Computed values

At the r2SCAN+rVV10 level, CrRuF8 [P-1, No. 2] shows a density of 4.27 g/cm³, an energy above competing phases of 96 meV/atom and a cohesive energy of 4.08 eV/atom. At the r2SCAN+U level, MnVO4 [Cmmm, No. 65] shows a density of 4.91 g/cm³, an energy above competing phases of 41 meV/atom and a states at Fermi level of 0.08 per eV per atom. At the r2SCAN+rVV10 level, Hg5Ga2Br8 [P-1] shows a density of 6.58 g/cm³, an energy above competing phases of 0 meV/atom and a cohesive energy of 2.08 eV/atom. At the r2SCAN+rVV10 level, CuAuTe4 [P2/c, No. 13] shows a density of 8.00 g/cm³, an energy above competing phases of -12 meV/atom, a cohesive energy of 3.06 eV/atom and a states at Fermi level of 0.07 per eV per atom. Measurements on CuAuTe4 (kostovite, Pma2) find a density of 7.94 g/cm³ (calculated from cell).